First-principles data

Compound & Symmetry & System & Functional & Remark & Result \\
\hline
rhombohedral lithium niobium bismuth oxide Li2NbBiO6 & R-3 & - & SevenNet-l3i5 (machine-learned potential) & - & lowest optical phonon at the zone centre (negative if imaginary) 112.0 cm⁻¹ \\
orthorhombic tantalum vanadium tungsten nitride Ta3VW2N6 & Pmm2 & +3% biaxial strain in the (001) plane & LAK & - & density of states within about 0.4 eV of the Fermi level 0.351 states/eV per atom \\
orthorhombic Y-Zr-Al compound Y2Zr3Al3 & Amm2 & - & LAK & - & density of states within about 0.2 eV of the Fermi level 0.718 states/eV per atom \\
Mo3Se2S4 & - & free-standing 2D crystal & DFT (PBEsol) & - & electron affinity 4.18 eV \\
WMoS2Se2 & - & free-standing 2D crystal & HSE06 hybrid DFT & - & computed band gap 1.98 eV \\
tetragonal Fe-Pt-Pd compound Fe6PtPd & P4/mmm & - & DFT (PBEsol) & - & density of states within about 0.2 eV of the Fermi level 1.136 states/eV per atom; spin polarisation near the Fermi level -49.98 %; largest spin moment on one atom 2.711 μB \\
monoclinic SiSn & C2/c & - & PBE0@PBE & - & computed smallest direct gap 1.482 eV \\
GeSi2N4 & Pm & -0.8% biaxial strain in the (100) plane & GFN1-xTB (tight binding) & - & volume 11.7 Å³ per atom \\
orthorhombic niobium tungsten vanadium oxide NbWV2O8 & Pmmm & - & MACE-MPA-0 (machine-learned potential) & without LO-TO splitting & highest zone-center phonon frequency 651 cm⁻¹ \\
Bi2Sb4Se6Te3 & - & free-standing 2D crystal & DFT (PBE) & - & lattice constant a 4.191 Å; lattice constant b 21.78 Å; mean distance to the nearest neighbour 2.892 Å; height between the outermost atoms 7.279 Å; shortest distance from Te to its first shell of neighbours 3.184 Å; longest distance from Te to its first shell of neighbours 3.245 Å \\
trigonal HgZnSSe & P3m1 & -4.5% biaxial strain in the (0001) plane & SevenNet-0 (machine-learned potential) & - & volume 23.8 Å³ per atom \\
Pb2SSe & - & free-standing 2D crystal & HSE06 hybrid DFT & doubtful & electron affinity 2.80 eV \\
In7P & P-6m2 & - & PET-MAD-S 1.6 (machine-learned potential) & doubtful: it relaxed to a cell whose proportions differ from the given one's by over 8% & formation energy 0.12 eV per atom \\
rhombohedral barium mercury oxide BaHgO2 & R-3m & - & SevenNet-l3i5 (machine-learned potential) & - & formation energy -1.63 eV per atom \\
HfZrO4 & R-3m & on the lattice of HfTiO4 & TPSS & - & computed band gap 3.80 eV \\
hP12-tungsten diboride & - & - & PW91 & - & density of states within about 0.4 eV of the Fermi level 0.281 states/eV per atom \\
tin diselenide (SnSe2) & - & free-standing 2D crystal & DFT (PBE) & - & ionization potential 6.05 eV \\
cubic Cd-Ag-Al compound Cd2AgAl & F-43m & - & rev-vdW-DF2 & - & density of states within about 0.2 eV of the Fermi level 0.389 states/eV per atom \\
In2SeS & - & free-standing 2D crystal & PBE0@PBE & doubtful & ionization potential 7.09 eV \\
Pb3Si5 & Amm2 & on the lattice of Sn3Si5 & r2SCAN meta-GGA & - & density of states within about 0.2 eV of the Fermi level 0.179 states/eV per atom \\
trigonal indium gallium aluminum nitride In2GaAl3N6 & P31m & P31m order with 33% unlike pairs & PBEsol+D3(BJ) & doubtful: it includes the strain energy of another functional's geometry & formation energy -0.78 eV per atom \\
orthorhombic strontium mercury silicide SrHg2Si2 & Imm2 & +2.4% biaxial strain in the (001) plane & SevenNet-l3i5 (machine-learned potential) & - & energy relative to the unstrained cell 5.492 meV/atom; mean in-plane stress, positive in tension 1.524 GPa \\
monoclinic W2Mo2BP & P21 & +1.5% uniaxial strain along [100], other dimensions held & DFT (PBEsol) & - & density of states within about 0.4 eV of the Fermi level 0.554 states/eV per atom; energy relative to the unstrained cell 4.438 meV/atom; uniaxial stress, positive in tension 6.947 GPa \\
cubic Mn-Rh-Co compound Mn2RhCo & Fm-3m & - & SevenNet-0 (machine-learned potential) & - & formation energy -0.10 eV per atom \\